Formula; Space group; Case; Method; Remark; Result
ordered InAs₀.₅P₀.₅; #156; (112̄0) surface plane, 8.4-Å-thick slab; DFT-r2SCAN; -; specific surface energy 0.6 J/m2
As₆BGa₅; #156; neutral interstitial Li atom (Liᵢ), 48 atoms per supercell, pure elements as reference; MACE-MPA-0+D3(BJ) (machine-learned potential); -; formation enthalpy -0.9 eV
pyrite-type SiP2; Pa-3; neutral Si-on-P antisite, 24-atom cell, P-rich; DFT-PBEsol; -; formation enthalpy 1.6 eV
η2-AlCu; #12; (100) surface plane, 6.0-Å-thick slab; DFT-PBE; -; work function φ 4.3 eV
niobium tungsten telluride NbWTe₄; #8; two-dimensional (2D) nanosheet, layer number N = 1; PBE+D3(BJ); -; E_f -0.1 eV/atom
willemite-II trisilicon tetranitride; -; neutral Si vacancy (V_Si), 28 atoms per supercell; mBJ; -; "net magnetic moment of the simulation cell (spin only) 4 Bohr magnetons; largest on-site spin moment 0.557 Bohr magnetons"
hafnium tantalum carbide HfTaC₂; #166; neutral Ta vacancy (V_Ta), 32 atoms per supercell; DFT-PBEsol; -; electronic DOS in a window of about ±0.4 eV centered on the Fermi energy 0.230 states/eV per atom
cubic AgCl₆Rb₂Sb; -; -; DFT-PBEsol; -; V/N 29 A^3/atom
La-Sc compound LaSc₇; #187; -; PET-OMat-S (machine-learned potential); -; V/N 26 A^3/atom
AsIn₃Sb₂; #44; -; DFT-PBEsol; -; V/N 32 A^3/atom
cadmium platinum fluoride CdPtF₆; #148; substitutional Ga impurity at the Cd site (Ga_Cd), 1 out of 4; LAK; doubtful; net magnetic moment of the simulation cell (spin only) 1 Bohr magnetons
AsClTa; #187; substitutional Se impurity at the Cl site (Se_Cl), 1 out of 8; DFT (LDA); -; electronic DOS in a window of about ±0.4 eV centered on the Fermi energy 0.465 states/eV per atom
ZnSiN2; R3m; O substituting for N (next to 1 Si), 1 in 14; DFT (LDA); doubtful: it includes the strain energy of another functional's geometry; energy of substitution -1.6 eV
Co-Pt-Ni compound CoPtNi; -; film, in (001) orientation,, t_film ≈ 13 Å, surface ∥ parent {0001}_hex, Au replacing the outermost Pt; PW91; -; work function φ 5.1 eV
titanium monosilicide; -; film, in (110) orientation,, approx. thickness 7 Å, N instead of the outermost Si; DFT-PBE; -; electronic DOS in a window of about ±0.2 eV centered on the Fermi energy 0.908 states/eV per atom
Ru-Cu-Al compound RuCuAl₄; #166; -; DFT (LDA); -; electronic DOS in a window of about ±0.4 eV centered on the Fermi energy 0.388 states/eV per atom
Nb₄S₃Se₄Te; -; two-dimensional (2D) nanosheet; DFT (LDA); -; electronic DOS in a window of about ±0.4 eV centered on the Fermi energy 0.515 states/eV per atom
Co-Ni compound CoNi₃; #194; -; DFT-PBEsol; -; V/N 10 A^3/atom
Fe2Mn; I4/mmm; (001) surface, 15.9 Å film; DFT-PBEsol; doubtful; net magnetic moment μ 0.8 μB/atom
ordered Ta₀.₅Nb₀.₅; #11; (100) surface plane, 11.2-Å-thick slab; DFT-PBEsol; -; computed band-gap energy 0.0 eV
titanium vanadium silicide TiVSi₄; #38; (010) surface plane, 5.2-Å-thick slab; MACE-MPA-0 (machine-learned potential); -; specific surface energy 1.9 J/m2
InBP2; R3m; Pb substituting for In, 1 in 7; PET-OMat-S (machine-learned potential); -; energy of substitution 1.2 eV
Sc-Zn-Pb compound Sc₂ZnPb; #123; -; DFT-PBEsol; -; "electronic DOS in a window of about ±0.2 eV centered on the Fermi energy 0.641 states/eV per atom; average v_F 3.144 10⁵ m/s"
ordered Hg₀.₂₅Zn₀.₇₅S; #156; substitutional Au impurity at the Zn site (Au_Zn) (site 5 of 6), with 5.56% gold; DFT-PBEsol; doubtful; computed largest gap near E_F 0.656 eV
InNbSe₂Te₂; #10; -; PBE+D3(BJ); -; E_f -0.4 eV/atom
Mg2Cl3Br; P-6m2; -; PBE+D3(BJ); doubtful; hole effective mass (harmonic mean over directions) 3.056 m0
ordered Hf₀.₄Ti₀.₆N; #71; -; DFT-r2SCAN; -; electronic DOS in a window of about ±0.4 eV centered on the Fermi energy 0.385 states/eV per atom
yttrium scandium indium nitride YScInN₃; #44; (010) surface plane, 4.7-Å-thick slab; DFT (LDA); -; ionisation energy 4.2 eV
cerussite (PbCO3); Pnma; (001) surface, 17.1 Å film; SCAN; -; E_vac − E_CBM 2.6 eV
PtSeTe; #156; (112̄0) surface plane, 3.9-Å-thick slab; DFT-PBE; -; ionisation energy 4.3 eV
K2Pb3P; R-3m; -; DFT-r2SCAN; -; E_f -0.2 eV/atom
gallium aluminum phosphide Ga₂AlP₃; #156; -; PET-MAD-S 1.6 (machine-learned potential); -; E_f -0.6 eV/atom